Computed values

## WTi4C5 (R-3m), +2% [0001] uniaxial strain, lateral dimensions fixed
SevenNet-0 (machine-learned potential) results
energy difference ΔE with respect to the unstrained lattice: 4.970 meV/atom
uniaxial stress (tension positive): 7.598 GPa

## MoNbS3Se (P3m1), under 6 GPa
PBE+D3(BJ) results
a: 3.198 angstrom
c-axis lattice parameter: 11.52 angstrom
mass density: 5.923 g cm⁻³
nearest-neighbor distance averaged over all atoms: 2.430 angstrom